{"formula": "bare monoclinic HfO2(-111)", "case": "F atom (in F4Ta; bonded to Ta; one of 2 alike) of reacted TaF5 (split into F4Ta (on Hf and O) and F (on Hf)), coverage 0.76 per nm²", "xc": "r²SCAN+rVV10", "remark": "other products may be lower", "d_F-Ta [Å]": 1.89, "height above the topmost non-hydrogen atom of the adsorbate-free surface [Å]": 1.6}
{"formula": "B at the Σ11 (332)[11̄0] symmetric tilt grain boundary in bcc W", "case": "one segregated atom for every 0.94 nm² of boundary", "xc": "r2SCAN", "remark": "this method missed its lab check", "minimum segregation energy over all sites, relative to an interstitial site in bulk W (negative if bound) [eV]": -2.97}
{"formula": "MoC", "sg": "P-6m2", "case": "Cd migration by the vacancy mechanism, on C's site, paired with a vacancy of C, rich limits set by the pure elements or spontaneous vacancies, ignoring other compounds", "xc": "RPBE on r²SCAN geometries", "remark": "the same calculation in r2SCAN missed its lab check; an upper bound; diffusion in real samples may be far faster", "diffusion activation energy at the equilibrium vacancy concentration under Mo-rich conditions [eV]": 3.28, "diffusion activation energy at the equilibrium vacancy concentration under C-rich conditions [eV]": 3.65}
{"formula": "tetragonal (P42/nmc) Hf0.5Zr0.5O2 with Sc on 6.25% of the cation sites and P on 6.25% of the cation sites", "case": "stress-free, one quasi-random Hf14Zr14Sc2P2O64 cell", "xc": "r²SCAN+rVV10", "remark": "the tetragonal cell is distorted, and is tetragonal only on average; the cell is held, and may deform if free", "mean Born dynamical charge of Sc [e]": 4.01, "mean Born dynamical charge of Hf [e]": 5.26, "mean Born dynamical charge of Zr [e]": 5.34, "mean Born dynamical charge of P [e]": 4.06, "mean Born dynamical charge of O [e]": -2.57}